formula & case & functional & remark & ²⁹Si isotropic hyperfine coupling constant [MHz] & b(²⁹Si) (A∥ = a + 2b) [MHz] \\
\hline
beta-silicon carbide & N$_{\mathrm{C}}$-v$_{\mathrm{C}}$ associate, 3C polytype, charge 0, spin 1/2, about Cs symmetry, nucleus: Si with 2 C at 2.01 to 2.02 Å and 3 Si at 2.37 to 2.64 Å, 2.63 Å from the atom with the most spin & HSE06 & the isotropic part lacks core polarization & 94.5 & -7.87 \\
silicon (Si) & Ta$_{\mathrm{i}}$ center, charge 0, spin 1/2, about C3v symmetry, nucleus: Si with 4 Si at 2.35 to 2.48 Å and 1 Ta at 2.73 Å, 2.73 Å from the atom with the most spin, mean of 3 alike & r2SCAN on HSE06 geometries & sensitive to the k-mesh; the isotropic part lacks core polarization & -12.5 & -9.43 \\